DFT results

| Crystal | System | Theory | Result | measured |
|---|---|---|---|---|
| ordered PtSe0.25S1.75 | 2D slab, biaxial in-plane strain ε = +2% | DFT (PBE) | directional harmonic mean hole mass ⟨1/mh*⟩⁻¹ 1.082 m_0; strain energy 8.940 meV/atom; avg. in-plane σ2D (tension > 0) 1.998 N/m | - |
| wurtzite cadmium(II) selenide | - | r²SCAN0 | theoretical band gap Eg 2.7 eV | band gap 1.7 eV (bulk) |